{"formula": "theta-aluminum oxide", "case": "N replacing O, O site with 3 Al ligands, mean bond length 1.79 Å, net spin moment 1 μB when the charge is 0 and 0 μB when it is -1, metastable geometry at charge -1", "xc": "DFT (r2SCAN)", "generalised configuration coordinate offset ΔQ between the 0 and -1 charge states [amu^½ Å]": 1.32, "max. atomic displacement, 0/-1 [Å]": 0.15}